Computed values

Crystal	Symmetry	Case	Method	Remark	Electron effective mass m* [m0]	observed
La$_2$SiO$_5$ (lanthanum oxyorthosilicate)	C2/c	-1.5% biaxial strain in the (001) plane	HSE06 hybrid DFT	-	0.69	-
VNbO$_5$	P4/nmm	-1% uniaxial strain along [001]	DFT (PBEsol)	doubtful	0.92	-
Mg2ScNbO6	Fm-3m	-	r2SCAN meta-GGA	-	0.32	-
ZnAlSbSe	R3m	-	HLE17	-	0.16	-
gamma-tellurium dioxide	-	-	r2SCAN meta-GGA	-	0.67	-
C18H10Cl2O2S2	P-1	at 3 GPa	HSE06+D3(BJ)	doubtful	4.12	-
Cu2HgSiSeS2Te	Cm	+3% uniaxial strain along [001]	r2SCAN meta-GGA	-	0.14	-
Cd$_6$HgS$_7$	R3m	-	DFT (PBEsol)	-	0.09	-
C$_2$H$_8$FN$_4$O$_4$P	Cc	-1% uniaxial strain along [001]	r2SCAN+D3(BJ)	doubtful	3.38	-
Sr4Sb2S	I4/mmm	-	HSE06 hybrid DFT	doubtful	0.30	-
C$_4$O$_2$Se$_4$	P2$_1$/c	+1.5% biaxial strain in the (010) plane, other dimensions held	HSE06+D3	-	2.43	-
CF2OS	P21/c	-2.25% biaxial strain in the (010) plane	r2SCAN+rVV10	-	3.15	-
Ag3SO4F	P-43m	-2.4% biaxial strain in the (001) plane	r2SCAN meta-GGA	-	0.43	-
HfBi$_{12}$O$_{20}$	I23	+1.2% biaxial strain in the (001) plane	r2SCAN meta-GGA	-	0.56	-
ordered CuGa$_{0.5}$Al$_{0.5}$SSe	C2	-	r2SCAN meta-GGA	-	0.18	-
ZnBa$_2$O$_3$	Immm	+1% uniaxial strain along [100]	DFT (PBEsol)	-	0.58	-
CoCdCsH$_6$	P312	at 6 GPa	DFT (PBEsol)	-	0.88	-
Ca3Ga2O6	I4/mmm	-	r2SCAN meta-GGA	-	0.40	-
CO$_2$ (carbon dioxide)	P4$_2$/mnm	at 0.5 GPa	sX-LDA	-	0.67	-
Mg6S3SeTe2	Cm	-	DFT (PBEsol)	-	0.23	-
Zn$_3$Mg$_3$S$_2$Se$_4$	P3m1	-	r2SCAN meta-GGA	-	0.18	-
Sc$_2$Ge$_2$O$_7$ (scandium pyrogermanate)	C2/c	-	DFT-LDA	-	0.56	-
Pb₂HFBr₂	P4̄m2	-	MVS	-	0.39	-
SiC (silicon carbide)	P3m1	-1% biaxial strain in the (11-20) plane	DFT-LDA	-	0.35	unstrained SiC (alpha, wurtzite, P63mc): electron mass 0.6 m_e (300 K)
InCsBr$_3$	R$\bar{3}$	-	r2SCAN meta-GGA	-	0.28	-
ordered Cs$_{0.5}$K$_{1.5}$S	P$\bar{4}$m2	-	HSE06 hybrid DFT	-	0.37	-
ordered CdS$_{0.125}$Se$_{0.875}$	P3m1	-	DFT (PBEsol)	-	0.06	-
Ag$_3$AsS$_4$ (silver thioarsenate)	Pmn2$_1$	at 1 GPa	r2SCAN meta-GGA	-	0.21	-
Lu2SSe2	Immm	-2% uniaxial strain along [001]	AM05	-	0.34	-
C$_6$F$_4$I$_2$	P2$_1$/c	+2% biaxial strain in the (001) plane	r2SCAN+rVV10+SOC	-	0.75	-
cubic perovskite cesium lead bromide	-	-	GLLB-SC	-	0.25	-
YbKBr$_3$	Pm$\bar{3}$m	+1.5% biaxial strain in the (111) plane, other dimensions held	r2SCAN meta-GGA	-	0.38	-